We ran r²SCAN+rVV10 on CsZnAlAs2 (Cmme) and found that its average Bader volume per Cs atom is 37.5 Å3, its average Bader volume per Zn atom is 19.2 Å3, its average Bader volume per Al atom is 7.6 Å3 and its average Bader volume per As atom is 38.1 Å3.
We ran r²SCAN on NaTlTiO3 (C2/c) and found that its average Bader volume per Na atom is 7.9 Å3, its average Bader volume per Tl atom is 27.5 Å3, its average Bader volume per Ti atom is 7.5 Å3 and its average Bader volume per O atom is 15.2 Å3.
We ran r²SCAN on La4Co2Ag (Cmcm) and found that its average Bader volume per La atom is 26.6 Å3, its average Bader volume per Co atom is 22.3 Å3 and its average Bader volume per Ag atom is 34.7 Å3.
We ran r²SCAN+rVV10 on Zn2Sn2As3P (C2) and found that its average Bader volume per Zn atom is 15.7 Å3, its average Bader volume per Sn atom is 23.8 Å3, its average Bader volume per As atom is 29.3 Å3 and its average Bader volume per P atom is 27.2 Å3.